First-principles data

compound  case  method  remark  harmonic normal-mode frequency [cm⁻¹]
α-cristobalite SiO₂(101) with a single-silanol density of 4.9 nm⁻²  band of the symmetric Si-O stretch of O bonded to two Si (mixed with the symmetric Si-C stretch of CH3 bonded to Si; motion of the slab's own bonds; one mode per cell) at the reacting site after the step O-H* + SiMe2(NMe2)2 → O-SiMe2(NMe2)* + HNMe2, computational cell 1.6 nm² in area  rev-vdW-DF2  such values missed their lab check in r2SCAN+rVV10; the product may have lower forms; less sure, as it couples to atoms that were held  707